Calculated properties

Crystal; Symmetry; Case; Theory; Remark; Result
Si-Si scission by F⁻(aq) (Si model cluster: Si(OH)3-SiH(SiH3)2); -; 3 additional explicit water molecules, 1 M etchant, associative mechanism; ωB97M-V/SMD//B3LYP-D4; this method missed its lab check; "electronic energy of the reactant complex relative to the separated reactants -61.1 kJ/mol; electronic energy of the first transition state relative to the separated reactants (Si-F forms) -44.1 kJ/mol; electronic energy of the first intermediate relative to the separated reactants (adduct) -55.2 kJ/mol; electronic energy of the second transition state relative to the separated reactants (Si-Si breaks) -45.9 kJ/mol; electronic energy of the second intermediate relative to the separated reactants (with the bond broken and a new group on the center) -76.7 kJ/mol; electronic energy of the third transition state relative to the separated reactants (H transfer) -47.6 kJ/mol"
β-SiC; -; Mg on the Si site (Mg_Si), 3C polytype, charge 0, spin 1, about C3v symmetry, nucleus: C with 4 Si at 1.88 to 1.89 Å, 2.92 Å from the atom with the most spin, mean of 6 alike; r2SCAN on HSE06 geometries; in a test radical the isotropic part was over 25% off the all-electron value; "isotropic ¹³C hyperfine coupling a 6.52 MHz; axial ¹³C hyperfine coupling b (A∥ = a + 2b) 2.85 MHz"
Mn ad-cluster of 3 atoms on Ag(111); -; energetically best arrangement flat on the substrate; r2SCAN+rVV10; -; "shortest Mn-Mn distance within the cluster 2.74 Å; shortest distance to a surface Ag atom 2.71 Å; net Bader charge on the cluster 1.23 e; net Hirshfeld spin moment on the cluster 4.7 μB; adhesion energy against the free cluster frozen in this shape (positive if bound) 5.10 eV"
near-interface O vacancy in a-Al2O3/β-Ga2O3(-201); -; 3-coordinated site (all Al) in amorphous Al2O3, 3.7 Å away from interface 1; r2SCAN meta-GGA; "one site in one model; shallow levels aren't counted; a lower structure may be missing"; stable charge across the gap of β-Ga2O3 2 e
N/Al(110) (single adatom); -; -; transition-state theory on PBEsol with r2SCAN+rVV10's prefactor; the same calculation in r2SCAN+rVV10 missed its lab check on barriers; "rate per path of hopping in the easiest direction (25 °C) 68 s⁻¹; rate per path of hopping in the easiest direction (100 °C) 12000 s⁻¹; rate per path of hopping in the easiest direction (250 °C) 4.6e+06 s⁻¹; rate per path of hopping in the easiest direction (400 °C) 1.3e+08 s⁻¹"
the reaction SiH3N(C(CH3)(NCH3))(CH3)* → Me-amd* + SiH3* on Ni/Si-terminated NiSi(010) (axes b < a < c); -; Me-amd: N,N'-dimethylacetamidinate; rev-vdW-DF2; it probably has a faster way to split; "N-Si distance in the transition state (breaking bond) 2.24 Å; magnitude of the transition state's imaginary frequency (rigid slab) 182 cm-1; net Bader charge on the adsorbate in the transition state -0.53 e; zero-point correction to the forward barrier -0.04 eV"
Al(N(CH3)2)2(Me-amd) adsorbed on Al/Ni-terminated NiAl(110); -; Me-amd: N,N'-dimethylacetamidinate; detailed balance with unit sticking on r2SCAN+rVV10//rev-vdW-DF2; the same calculation in rev-vdW-DF2 missed its lab check on binding energies; "log10 of the desorption rate constant in s⁻¹ (200 °C) -2.7; log10 of the desorption rate constant in s⁻¹ (300 °C) 1.8"
fluorinated (-111) surface of monoclinic HfO2 with 18.3 F atoms per nm²; -; "surface F atom (bonded to Hf; 0.5 Å below the adsorbate-free surface's top heavy atom) beside intact adsorbed SiH2(NHtBu)2, surface coverage 0.76 nm⁻²"; r2SCAN+rVV10; "the surface is metastable, as it has a lower form; a bond of the surface opens"; bond length F-Hf 1.91 Å
Be-Ti codoped zincblende AlN with 4.17% and 4.17% of the cations replaced, respectively; -; zero external stress, random alloy modelled by one Al44Be2Ti2N48 SQS; r2SCAN+rVV10; -; "effective coordination number of Al 4.0; mean bond length of Al 1.889 Å; effective coordination number of Ti 4.0; mean bond length of Ti 1.911 Å; effective coordination number of Be 3.8; mean bond length of Be 1.827 Å"
β-ZrF4(100); -; ligand transfer F* + SOCl2 → Cl* + SOFCl, which hands Cl to a top Zr atom (originally bonded to 6 F), 1.54 nm² cell; RPBE//r2SCAN+rVV10; "r2SCAN+rVV10 missed its lab check on barriers; a higher saddle may lie on the way; a lower path may exist"; "activation barrier (from the adsorbed state) 0.78 eV; transition-state energy (relative to the separated reactants) 1.11 eV; reverse barrier (from the adsorbed products) 0.10 eV; overall barrier (largest rise from any state to a later one, desorption included) 1.11 eV"
IrO2; No. 136; vacancy-mediated migration of Os, substitutional on the Ir site, paired with V_Ir; r2SCAN meta-GGA; "not checked against measurements; activation energies built on it missed their lab check"; "migration barrier (in all three dimensions) 5.20 eV; top of the highest hop in which the guest moves (above the lowest guest-vacancy pair) 5.20 eV"
diamond cubic Si; -; Au–Li defect pair (Au_Si–Li_i), most stable configuration of each charge state; DD-r2SCAN; the spin is unsure; "relaxation volume (charge +1, Fermi level at the valence band top) 9.6 Å³; relaxation volume (charge +1, Fermi level at the conduction band bottom) 6.9 Å³; slope of the formation energy with tensile biaxial strain in the (001) plane (charge +1, Fermi level at the valence band top) -75 meV/%; slope of the formation energy with tensile strain under uniaxial stress along [110] (charge +1, Fermi level at the valence band top, minimum over orientations) -37 meV/%; slope of the formation energy with tensile strain under uniaxial stress along [110] (charge +1, Fermi level at the valence band top, maximum over orientations) -33 meV/%"
Mo3Si; No. 223; Y on the Mo site (Y_Mo); PBEsol on r2SCAN geometries; not checked against measurements; solution energy (against bulk Y and bulk Mo) 1.59 eV
AB-type thermal ALD of MoSi2 on silicon-terminated hexagonal MoSi2(10-11) (A = Mo(C6H6)2, B = SiH3N(CH3)2); -; doses: 10 Pa for 2 s then 100 Pa for 10 s, with 5 s purges; a mean-field microkinetic model on rev-vdW-DF2 (worse than guessing on published processes); "this model missed its lab check; the model has no sink for the precursor's carbon, so any that stays limits growth; no growth of MoSi2, with solid C favoured; that may be false, as this functional puts deposition too far uphill"; "net Mo growth per cycle (400 °C) 0.00 atoms/nm²; net Si growth per cycle (400 °C) 0.00 atoms/nm²"
gas-phase silylation Ir(hfac)(CO)2 + SiH4 → Ir(SiH3)(CO)2 + Hhfac; -; Hhfac: hexafluoroacetylacetone (enol), hfac: hexafluoroacetylacetonate; ωB97M-V//ωB97X-D3(BJ); not checked against measurements; "reaction enthalpy at 298 K 137.0 kJ/mol; Gibbs energy of reaction at 100 °C and 1 bar 112.3 kJ/mol; Gibbs energy of reaction at 200 °C and 1 bar 105.4 kJ/mol; Gibbs energy of reaction at 300 °C and 1 bar 98.5 kJ/mol; Gibbs energy of reaction at 400 °C and 1 bar 91.6 kJ/mol"
nitrogen vacancy near the interface of (0001)-oriented GaN with HfO2; -; 0.9 Å deep in GaN from interface 2, the N-polar (000-1) face of GaN in contact with HfO2, coordinated by 3 Ga and 1 Hf; HSE06 hybrid DFT; "one site in one model; this method missed its lab check"; "effective correlation energy U (charge 0) -0.21 eV; effective correlation energy U (charge -1) 1.10 eV; effective correlation energy U (charge -2) -0.38 eV"
silicon (amorphous, hydrogenated, 10 at.% H, cell formula H12Si108); -; reaction Si-H + HBr → Si-Br + H2 of one molecule with one Si-H bond, attack on Si at one representative 1.5 Å bond, its nearest-neighbour distances being 1.50 Å to H and 2.38, 2.39 and 2.41 Å to Si, with the outgoing H attached to 1 Si; r2SCAN on r2SCAN+rVV10 geometries; "barely checked against measurements; a learned potential made the glass; probably about 0.2 eV too low, to judge by coupled cluster on molecules"; activation barrier (from the molecule's lowest state beside the bond) 0.18 eV
B_Ge–H complex near the Ge(001)/GeO2 interface; -; Ge side of interface 1, d = 3.6 Å; HSE06 hybrid DFT; "one site in one model; not checked against measurements"; passivation reaction energy (negative if exothermic) exchanging atoms with H2 molecules (Fermi level at mid-gap of Ge) 0.58 eV
zinc-blende GaP; -; Ga-on-P antisite defect (Ga_P), total magnetization (μB): 3 for q = +1, 2 for q = 0; HISS; "the spin is unsure; such values missed their lab check"; "relaxation energy (charge +1, from the geometry of charge 0) 0.31 eV; Huang Rhys factor (charge +1, from the geometry of charge 0) 15; effective phonon energy (charge +1, along the +1/0 configuration coordinate) 20 meV; relaxation energy (charge 0, from the geometry of charge +1) 0.36 eV; Huang Rhys factor (charge 0, from the geometry of charge +1) 14; effective phonon energy (charge 0, along the +1/0 configuration coordinate) 24 meV"
CoSi2(111) with an Si-Co-Si surface trilayer, originally bare, with an adsorbed Br density of 3.6 atoms nm⁻²; -; reaction 1/2 Br2(g) → Br(surface), cell area 1.10 nm²; RPBE//r2SCAN+rVV10; not checked against measurements; "mean reaction energy (from zero up to this coverage) -1.18 eV; mean reaction energy (from 0.9 per nm² up to this coverage) -1.17 eV"
hydroxyl-covered monoclinic ZrO2(001) bearing 7.5 μ-OH per nm²; -; etch step *Zr + *OH + HF(g) + HF(g) → *Zr-F + HF(g) + H2O(g) (HF turning OH into H2O, with a second HF as the proton's relay), in-plane cell area of 1.07 nm²; rev-vdW-DF2//r2SCAN+rVV10; "not checked against measurements; a better way to the gas may need less; no saddle was found; the barrier from the intact adsorbed state is unknown"; overall barrier (largest rise from any state to a later one, desorption included) 1.77 eV
initially bare GaN(10-10), after replacing 2 N by 3 O at 1.0 places per nm²; -; cell area 0.99 nm²; HSE06//r2SCAN+rVV10; -; "highest occupied level of the slab's upper half (relative to vacuum) -6.76 eV; lowest unoccupied level of the slab's upper half (relative to vacuum) -3.99 eV"
process HF + Cd(OH)(SeH)(H2O)2 → CdF(OH)(H2O)2 + SeH2 in the aqueous phase; -; 1 M undissociated species in pure water, implicit solvent only; LC-ωPBE-D3(BJ)/SMD//B3LYP-D4; "checked against only a few measurements; the continuum hydrates HF too weakly"; Gibbs energy of reaction at 25 °C 37.8 kJ/mol
gas-phase ligand exchange Co(Me-amd)2 + AlCl3 → Co(Me-amd)Cl + Al(Me-amd)Cl2; -; Me-amd: N,N'-dimethylacetamidinate; r2SCAN-D4//ωB97X-D3(BJ); not checked against measurements; reaction enthalpy at 298 K -107.3 kJ/mol
ZnTe; No. 216; Zn vacancy (V_Zn), total magnetization (μB): 0 for q = 0, 1 for q = -1; HSE06 hybrid DFT; "the spin is unsure; one vibration describes it poorly; from an extrapolated curve; such values missed their lab check"; Huang Rhys factor (charge 0, from the geometry of charge -1) 51
step NO* → N* + O* on HfSi(210) (Si termination, axes b < c < a); -; -; rev-vdW-DF2; not checked against measurements; reaction energy (each species adsorbed separately) -3.13 eV
Si(001)-(2×1):H surface with SB steps of the rebonded type, bare only at the reaction site; -; reaction Cl* + H* → HCl(g) (recombinative desorption) at the two atoms of the upper terrace's last dimer (Si-Cl and Ge-H), surface supercell of 4.73 nm²; rev-vdW-DF2//r2SCAN+rVV10; not checked against measurements; "reaction energy (to the separated products) 2.33 eV; reaction energy (to the adsorbed products, before desorption) 2.08 eV; desorption energy of the gaseous product 0.25 eV"
amorphous InGaZnO_x (In/Ga/Zn molar ratio 10/1/1); -; "O atom (bonded to 3 In and 1 Zn; 3.37 Å from the defect) at an O vacancy holding one H (charge +1; as H on metal; the missing O was bonded to 1 In, 1 Ga and 1 Zn; nearest metals Ga at 1.8 Å, Zn at 2.0 Å, In at 2.2 Å, In at 3.3 Å and In at 3.7 Å)"; r2SCAN meta-GGA; "not checked against measurements; a learned potential made the glass; the structure isn't a minimum in HSE06; without the cell's charged background, about 0.2 eV higher per unit of positive charge; with the core hole its sign may differ"; "initial-state O 1s binding-energy shift (relative to its element's mean in the defect-free film) 0.08 eV; initial-state O 1s binding-energy shift (relative to the same atom without the defect) 0.01 eV"
regular Hf-O bond near the interface of orthorhombic Hf0.5Zr0.5O2(100) on amorphous Al2O3; -; 0.0 Å into the amorphous Al2O3 from interface 1, total charge 0, reaction: among the atoms of Hf-O + H2, a step that breaks Hf-O and H-H and forms Zr-H, Al-H and O-H; r2SCAN+rVV10; "one path at one site in one model; a more direct path may be much lower; more than one step, with one saddle converged; not checked against measurements"; "forward barrier 1.99 eV; reverse barrier 1.33 eV"
initially bare (110)-oriented rutile SnO2 after a surface uptake of 1.6 × 10¹⁴ HF/cm²; -; cell area 1.29 nm²; HSE06//r2SCAN+rVV10; sensitive to the slab's thickness; "highest occupied level of the slab's upper half (relative to vacuum) -8.83 eV; lowest unoccupied level of the slab's upper half (relative to vacuum) -6.22 eV"
V_O + 2 H near the a-La2O3/a-SiO2 interface; -; within non-crystalline La2O3, 0.5 Å from interface no. 1; r2SCAN meta-GGA; "one site in one model; includes a wider rearrangement of the stack; its depth differs with its charge; the same calculation in HSE06 missed its lab check"; transition level above valence band of amorphous La2O3 (+2/0) 2.48 eV
ordered Hf0.5Zr0.5O2; No. 65; Ce on the Zr site (Ce_Zr), chemical potentials referenced to the elemental phases; rev-vdW-DF2 with HSE06 band edges; not checked against measurements; "formation energy with Fermi level in mid gap 0.92 eV; most stable charge with Fermi level in mid gap 0.00 e"